[DFT (r2SCAN)] Be₃Rh (space group I4/mmm, tetragonal): energy above competing phases = 44 meV/atom, states at Fermi level = 0.24 per eV per atom
[hybrid DFT (HSE06)] BiLaGeO₅ (space group Cc, monoclinic): computed least direct gap = 3.85 eV
[hybrid DFT (HSE06)] NaZrO₄B (space group Pnma, orthorhombic): computed least direct gap = 5.55 eV
[DFT (r2SCAN)] Be₂SiSe₄ (space group I-4, tetragonal): static dielectric constant = 8.4
[r2SCAN+rVV10] Cs₂SbBr₆ (space group Fm-3m, cubic): quadrupole coupling of ¹²¹Sb = 0.00 mm/s
[r2SCAN+rVV10] Sn₃Tl₄Se₅ (space group P1, triclinic): density = 7.10 g/cm³, energy above competing phases = 26 meV/atom, cohesive energy = 3.20 eV/atom
[r2SCAN+rVV10] Ga₃Pd₄Si (space group R3, rhombohedral): formation energy = -0.63 eV/atom
[r2SCAN, averaged at 300 K] In₂TeSe₂ (space group P3m1, trigonal): mean hole mass = 1.18 mₑ
[DFT (PBE)] LiNiSi (space group P-3m1): net magnetic moment = 0.00 μB/atom
[DFT (r2SCAN)] Cu₂K₃S₃ (space group P-62m, hexagonal): computed band gap = 0.00 eV
[DFT (PBEsol)] TaHfB₃ (space group Cmcm, orthorhombic): net magnetic moment = 0.00 μB/atom
[DFT (r2SCAN)] Li₃N₃Br₂ (space group C2/m, monoclinic): volume = 16.0 Å³/atom